the reaction Al(CH3)3F* + MoOF3* → Al(CH3)2F* + MoO(CH3)F3* on Mo(110) was studied in harmonic transition-state theory on optB88-vdW//rev-vdW-DF2 (remark: the same calculation in rev-vdW-DF2 missed its lab check on barriers; a pose with a barely broken bond is lower; only an estimate, as no saddle converged; further bonds break past the saddle), where its log10 of the reverse reaction rate per site in s⁻¹ at unit coverages and 300 °C equals 6.1. the reaction Ru(MeCp)2* → Ru(cyclo[C(CH2)CHCHCHCH])(MeCp)* + H* on Ru(0001) was studied in harmonic transition-state theory on RPBE//rev-vdW-DF2, where its log10 of the reverse reaction rate per site in s⁻¹ at unit coverages and 300 °C equals -0.8 and its base-10 logarithm of the reactive sticking coefficient at 300 °C equals -13.5.